Calculations on La2IrGa (space group P21/m) with G₀W₀@r2SCAN yield an inelastic lifetime τ of 2 eV electrons in the G0W0 approximation of 8.5 fs, an electron IMFP at 2 eV (G0W0) of 1.1 nm, an electron IMFP at 5 eV (G0W0) of 0.4 nm, a G0W0 hole lifetime at 2 eV of 6.8 fs and a hole λ_inel (2 eV, G₀W₀) of 0.88 nm.
With G₀W₀@r2SCAN, we obtain for Sc2Ni3 (space group I4/mmm, tetragonal) (start: r²SCAN) an inelastic lifetime τ of 2 eV electrons in the G0W0 approximation of 6.6 fs, an electron IMFP at 2 eV (G0W0) of 1.5 nm, a G0W0 hole lifetime at 2 eV of 2.6 fs, a hole λ_inel (2 eV, G₀W₀) of 0.3 nm and an electron IMFP at 5 eV (G0W0) of 0.5 nm.